Crystal; Symmetry; Case; Method; Calculated largest spacing between adjacent energy levels near the Fermi level [eV]; Calculated E_gap (HOMO-LUMO) [eV]; experimental value
γ-InSe; R3m; Ir substituting for Se (site 1 of 2), 7.14% Ir; r2SCAN+D3(BJ); 1.007; 0.000; undoped InSe (γ, R3m): band gap = 1.25 eV (single crystal, 298 K, PL peak energy, exfoliated multilayer flake about 20 nm thick, photoluminescence)
RbGeFBr2; P21/m; Bi substituting for Ge, 1 in 6; DFT (r2SCAN); 1.813; 1.354; -